Crystal & Symmetry & Method & Result \\
\hline
Sc6GeSi2Se3 & C2/m & DFT (r2SCAN) & elastic shear modulus 49.4 GPa; elastic modulus (E) 123 GPa; Poisson ratio 0.24; calculated density 4.24 g/cm^3; bulk modulus (K) 79.9 GPa; universal anisotropic index 0.56 \\
yttrium germanide (YGe) & I4_1/amd & DFT (r2SCAN) & Y-4d N(EF) per eV per Y atom 0.91; Ge-4s N(EF) per eV per Ge atom 0.021; Ge-4p N(EF) per eV per Ge atom 0.30 \\
PbNi(SeO4)2 & R-3 & r2SCAN+U shifted to the HSE06 gap & long-wavelength index of refraction 1.96; clamped-ion dielectric permittivity ε(∞) 3.83; refractive index at 589 nm 2.00; optical birefringence (λ → ∞) 0.062; birefringence at a wavelength of 589 nm 0.067; Vd 36 \\
lithium thallium cerium selenide (LiTlCeSe3) & P2_1/m & r2SCAN+rVV10 & average Bader charge of Li 0.87 e; average Bader charge of Tl 0.60 e; average Bader charge of Ce 1.83 e; average Bader charge of Se -1.10 e \\
Sr3Au2Sn4 intermetallic & C2/m & DFT (r2SCAN) & electronic density of states N(EF) with SO coupling 0.40 per eV per atom \\
V2MnRu5 intermetallic & I4/mmm & DFT (r2SCAN) & net magnetization 0.33 T; spin polarization at the Fermi level -14 % \\
potassium sodium iron chloride (K3NaFeCl6) & C2/c & r2SCAN+U+rVV10 & net spin moment 0.00 μB per atom \\
Cu3Fe4CmO12 & Im-3 & r2SCAN+U & closest Cu–O contact distance 1.86 angstrom; closest Fe–O contact distance 2.00 angstrom; nearest-neighbour distance d(Cm–O) 2.61 angstrom \\